Computed values

According to r2SCAN, Au₂BaGaSn in P4/nmm has a resistivity × MFP, worst axis of 27.5 ×10⁻¹⁶ Ω m².
At the r2SCAN level, CoPd2 in C2/m shows a 3d-projected local density of states at the Fermi level per eV per cobalt atom of 0.91 and a 4d-projected local density of states at the Fermi level per eV per palladium atom of 0.45.
At the r2SCAN level, ZrTi5Nb2 in Fmm2 shows a maximum local spin magnetic moment μ_spin within a sphere of 0.90 Bohr magnetons.
According to r2SCAN, InMgZn₄ in F4̄3m has an average volume per atom of 17.0 Å^3/atom.
According to r2SCAN, Be₂H₈NaPu in P3̄ has an average Bader charge of Na of 0.87 e, an average Bader charge of Pu of 1.85 e, an average Bader charge of Be of 1.62 e and an average Bader charge of H of -0.74 e.
According to r2SCAN, FeCo5Ga6 in Immm has a 3d-projected local density of states at the Fermi level per eV per iron atom of 0.83, a 3d-projected local density of states at the Fermi level per eV per cobalt atom of 0.41, a 4s-projected local density of states at the Fermi level per eV per gallium atom of 0.005 and a 4p-projected local density of states at the Fermi level per eV per gallium atom of 0.086.
At the r2SCAN level, CuIr₂Si in Fm3̄m shows a 450 nm reflectance of 51 %, a 550 nm reflectance of 50 %, a 633 nm reflectance of 51 % and a 650 nm reflectance of 52 %.
At the r2SCAN level, Dy₂Ni₃Si₅ in Ibam shows an imaginary part of the interband dielectric function at 0.5 eV of 63, an imaginary part of the interband dielectric function at 0.75 eV of 44, an imaginary part of the interband dielectric function at 1 eV of 38, an imaginary part of the interband dielectric function at 1.25 eV of 28, an imaginary part of the interband dielectric function at 1.5 eV of 21 and an imaginary part of the interband dielectric function at 2 eV of 18.